First-principles data

| compound | system | functional | remark | core-level C 1s binding-energy shift (relative to C bonded to 3 H and C in gaseous Ir(acac)3) [eV] |
|---|---|---|---|---|
| hydroxylated monoclinic HfO2(-111), with 2.3 terminal OH and 2.3 bridging OH per nm² | C atom (in C10H14IrO4; bonded to 3 H and C; one of 4 alike) of the adsorbed product of the step O-H* + Ir(acac)3 → O-Ir(acac)2* + Hacac, coverage 0.76 per nm² | HSE06 ΔSCF on r2SCAN+rVV10 geometries | not checked against measurements; the product may have lower forms | -0.16 |